[PBEsol+DMFT] Y2RuCo, film with its surfaces parallel to the (110) planes, approximately 7 Å thick, with Fe on the outermost Co sites: largest persistent d-electron local moment in the paramagnet = 2.408 μB, largest instantaneous d-shell magnetic moment = 2.609 μB
[PBEsol+DMFT] L12 TiPt3 (space group Pm-3m), Zr substituting for Ti, 25% Zr: largest persistent d-electron local moment in the paramagnet = 0.114 μB, largest instantaneous d-shell magnetic moment = 1.552 μB
[PBEsol+DMFT] CoAgAl2 (space group P-3m1, no. 164): largest persistent d-electron local moment in the paramagnet = 0.388 μB, largest instantaneous d-shell magnetic moment = 1.403 μB, quasiparticle mass renormalisation = 1.728
[PBEsol+DMFT] Co9B2Ge4 (space group I-42m, no. 121), neutral point defect v_B, simulation box of 30 atoms: largest persistent d-electron local moment in the paramagnet = 0.390 μB, largest instantaneous d-shell magnetic moment = 1.460 μB
[PBEsol+DMFT] Na2MnSnSe4 (space group I-4, no. 82): largest persistent d-electron local moment in the paramagnet = 4.737 μB, largest instantaneous d-shell magnetic moment = 4.766 μB
[PBEsol+DMFT] Cr2ZrS4, (001) film, about 11 Å thick (on the ordered crystal's own axes), with O for the outermost S: largest persistent d-electron local moment in the paramagnet = 3.521 μB, largest instantaneous d-shell magnetic moment = 3.734 μB
[PBEsol+DMFT] Mg3MoO6 (space group R-3, no. 148), neutral point defect Mg_i, simulation box of 40 atoms: largest persistent d-electron local moment in the paramagnet = 0.844 μB, largest instantaneous d-shell magnetic moment = 1.621 μB
[PBEsol+DMFT] B2 NiMn, point defect Ge_Mn, 1 out of 16: largest persistent d-electron local moment in the paramagnet = 3.654 μB, largest instantaneous d-shell magnetic moment = 3.784 μB